[r²SCAN] Ba3AgBi2O9 (No. 164): ε′(633 nm) = 2.3, dielectric loss factor ε″ at 633 nm wavelength = 4.7
[r²SCAN] ScHfPTe (No. 160): ε′(633 nm) = 2.4, dielectric loss factor ε″ at 633 nm wavelength = 11